First-principles data

Compound & Symmetry & System & Functional & Surface energy [J/m²] \\
\hline
GaAl$_4$PAs$_4$ & Imm2, orthorhombic & (010) surface, film 10.0 angstroms in thickness & PBEsol & 0.83 \\
Y4ScCu5 & P4/mmm & (101) surface, 13.3 Å film & PET-MAD-S 1.6 (machine-learned potential) & 1.48 \\
intermetallic Nb$_2$Co & I4/mcm, tetragonal & (101) surface, film 5.7 angstroms in thickness & PBEsol & 2.84 \\
strontium ruthenium oxide (SrRu$_2$O$_6$) & P6$_3$/mcm, hexagonal & (10-11) surface, film 8.3 angstroms in thickness & PBEsol & 0.90 \\